Computed values

[r2SCAN] Ba2SrTi3O9 (space group Cmmm, no. 65): average volume per atom = 13 Å³/atom
[HSE06@PBE] Ge2N2O (space group Cmc21), (010) surface, 11.7 Å film: electron affinity χ = 4.6 eV